Simulation summary

At the rev-vdW-DF2 level, the SiH2I/NiSi(111) adsorption system (Ni/Si-terminated, 1.7 CH2CHCH2/nm² preadsorbed) (surface cell area 1.16 nm²) shows a minimum Si-Si bond length between adsorbate and surface of 2.35 Å, a length of the Si–H bond in the adsorbed state of 1.50 Å and a length of the Si–I bond in the adsorbed state of 2.50 Å.

According to HSE06, the hafnium-hafnium pair (HfAl–HfAl) in 2H-AlN (charge +1, spin 1/2, about Cs symmetry, nucleus: N with 3 Al at 1.88 to 1.89 Å and 1 Hf at 2.08 Å, 2.08 Å from the atom with the most spin, mean of 2 alike) has a l = 1 component of the spin population in the atom's PAW sphere of 0.015 electrons.

At the r2SCAN+rVV10 level, the reaction Al-O + H2O → Al-OH + H-O of one molecule with one Al-O bond in glassy LaAlO3 (at one 1.76 Å bond picked for a low transition state and for a low product, with the attacked Al bonded to 4 O, and the leaving O to 2 Al and 1 La at angles of 95° and 121° to the bond, with the molecule beside it, before it reacts) (remark: a learned potential made the glass; other bonds change too) shows an Al–O distance for the scissile bond (attacked to departing atom) of 1.78 Å, an Al···O separation of the attacked centre and the guest molecule's O of 2.71 Å, a distance between the O of the molecule and the transferred H of 1.02 Å and an interatomic distance between the departing O and the migrating H of 1.52 Å.

At the G0W0@ωB97X-D3(BJ)//ωB97X-D3(BJ) level, gaseous TaH2F (name: fluorodihydridotantalum) (remark: not checked against measurements) shows an ionization energy of occupied level 7, counted from the highest, degenerate levels grouped of 15.8 eV, an ionization energy of occupied level 8, counted from the highest, degenerate levels grouped of 16.5 eV and an ionization energy of occupied level 9, counted from the highest, degenerate levels grouped of 36.3 eV.

At the DD-PBE0 on HSE06 geometries level, the platinum-sulfur pair (PtSi–SSi) in diamond cubic Si (Fd-3m, no. 227) (charge 0, spin 1, about C3v symmetry, nucleus: Si with 4 Si at 2.36 Å, 3.8 Å from the atom with the most spin, mean of 6 alike) (remark: the ground state is unsure; sensitive to the k-mesh) shows a spin density integrated over the atom's Voronoi cell of 0.047 electrons.

According to r2SCAN, an In atom (bonded to 5 O and 1 H; to 6 O without the defect; 2.09 Å from the defect) at an O vacancy holding two H (charge +2; as one H on metal and a hydroxyl; the missing O was bonded to 4 In; nearest metals In at 2.2 Å, In at 2.2 Å, In at 2.5 Å, Zn at 3.0 Å and In at 3.1 Å) in amorphous In-Ga-Zn oxide (In:Ga:Zn = 2:1:3) (remark: not checked against measurements; a learned potential made the glass; includes a lasting rearrangement of the glass; without the cell's charged background, about 0.2 eV higher per unit of positive charge; with the core hole its sign may differ) has an In 1s BE shift (initial state only) vs. mean In BE of the defect-free film of 0.10 eV and a ΔE_B(In 1s, initial state) with respect to the same site in the defect-free cell of 0.36 eV.

According to LAK on r2SCAN geometries, an O atom (bonded to 2 In and 1 Ga; 2.51 Å from the defect) at an O vacancy holding one H (charge -1; as H on metal; the missing O was bonded to 1 In, 1 Ga and 1 Zn; nearest metals Ga at 1.5 Å, In at 1.9 Å, Zn at 2.4 Å, Ga at 3.4 Å and Ga at 3.6 Å) in amorphous In-Ga-Zn-O (In:Ga:Zn = 2:1:1) (remark: such values missed their lab check; a learned potential made the glass; it may ionize in a larger cell; metals trap two of the electrons, and in HSE06 such forms are almost never as stable as charge +1) has a ¹⁷O C_Q of 2.33 MHz.

According to RPBE + harmonic transition-state theory on rescaled rev-vdW-DF2 geometries and vibrations, oxygen ingress at the Al/Ru-terminated (110) face of RuAl (1.3 oxygen atoms nm⁻², surface to subsurface (depth ≤ 2.15 Å), most stable site in each region) (remark: not checked against measurements) has a log10 k (k in s⁻¹) at 200 °C of -11.7, a log10 k (k in s⁻¹) at 300 °C of -7.3 and a log10 k (k in s⁻¹) at 400 °C of -4.1.

According to optB88-vdW//rev-vdW-DF2, the reaction CHCHCHCHCH* → CHCHCCHCH* + H* on Rh(100) (remark: not checked against measurements) has a surface reaction energy ΔE, each adsorbate in its own cell of -0.42 eV.

According to r2SCAN+rVV10, one N2 molecule in amorphous SiOₓ with x = 1.5 (modelled as Si44O66) (at one cell's bottleneck, in a ring of 6 Si and 6 O atoms, centred 1.96 Å from the nearest atom of the undisturbed glass, closest contact N to O 2.44 Å, at the transition state) (remark: the glass is a bond-switching model) has a highest harmonic frequency of the guest (host atoms fixed) of 2460 1/cm, a harmonic vibrational frequency of the guest's 2nd highest mode with the glass atoms frozen of 330 1/cm, a rigid-host harmonic frequency ω of guest mode 3 (in descending order of frequency) of 290 1/cm, a harmonic vibrational frequency of the guest's 4th highest mode with the glass atoms frozen of 240 1/cm and a harmonic vibrational frequency of the guest's 5th highest mode with the glass atoms frozen of 200 1/cm.

According to ωB97M-V/SMD//B3LYP-D4, the NH3-assisted reaction of H2O with Si(SiH3)F2-H (Si cluster model) that breaks the Si–H bond in aqueous solution (extra explicit waters: 3, etchant: 1 M, mechanism: associative) (remark: this method missed its lab check; the change with temperature is unreliable) has a Gibbs energy of activation at 80 °C taken as the largest increase from the reactants or any preceding minimum of 62.3 kJ/mol and a log10 of the Eyring rate constant per bond (s⁻¹) at 80 °C and 1 M etchant of 3.6.

At the HSE06 level, the sulfur-vacancy pair (SGe–VGe) in diamond-cubic Ge (at the measured lattice, charge -1, spin 1/2, about Cs symmetry, nucleus: Ge with 4 Ge at 2.45 to 2.46 Å, 4.33 Å from the atom with the most spin, mean of 2 alike) (remark: probably depends on the cell's size; sensitive to the k-mesh) shows a spin density integrated over the atom's Voronoi cell of 0.017 electrons, a PAW-sphere s spin population of the atom of 0.001 electrons and a l = 1 component of the spin population in the atom's PAW sphere of 0.009 electrons.

According to rev-vdW-DF2, an ordered monolayer of the carboxylic acid C9H18O2 (R-COOH → RCOO* + ½ H2, R = octyl) on clean aluminum (111) surface (molecular coverage 3.63 nm⁻², 1 per periodic cell) (remark: not checked against measurements) has a surface work function prior to functionalisation of 4.25 eV.

At the LAK on r2SCAN+rVV10 geometries level, hexagonal MoS2 (2H, P63/mmc) with 6.25% Sb occupancy of the S site (2.3×10²¹ Sb atoms/cm³) (layered bulk, neutral dopants in a periodic supercell, undoped r2SCAN+rVV10 lattice parameters, without SOC) (remark: not checked against measurements; its carriers are neither clearly free nor bound) shows a theoretical bandgap shift upon doping, measured between the host-like band edges of -0.188 eV.

At the DD-PBE0 on HSE06 geometries level, Cd on In's site next to Cd on In's site in zinc-blende InP (F-43m) (charge -1, spin 1/2, about C2v symmetry, nucleus: Cd with 4 P at 2.54 to 2.60 Å, part of the defect, 2.6 Å from the atom with the most spin, mean of 2 alike) (remark: probably depends on the cell's size) shows a spin density integrated over the atom's Voronoi cell of 0.026 electrons.

At the r2SCAN level, a threefold-coordinated C atom on a top-layer Si site (three C neighbors, one dangling bond) near the polar 4H-SiC/SiO2 interface in model 4 (0.9 Å into the 4H-SiC from interface 1, the Si face, (0001), of 4H-SiC against SiO2, total charge 0, reaction: C-H + NH3 → C-NH2 + H2) (remark: one path at one site in one model; the bonds that change differ from those named; not checked against measurements) shows a reactant-state energy measured from the neutral passivated site and a gas-phase NH3 molecule at infinite separation of 0.29 eV, a transition state (TS) energy with the non-interacting neutral passivated defect and NH3 gas molecule as the reference of 4.09 eV and a relative energy of the final state (zero = neutral passivated site alone + NH3 gas) of 1.21 eV.